near-interface H-decorated B_C defect in the polar-face SiO$_2$/4H-SiC stack, 6.4 Å from the SiO$_2$/4H-SiC(0001) Si-face interface (interface 1), on the 4H-SiC side by r2SCAN (remark: one site in one model; the passivant doesn't stay bonded at the defect; not checked against measurements) => binding energy (positive if bound) relative to a free H atom (Fermi level at the CBM of 4H-SiC) 0.80 eV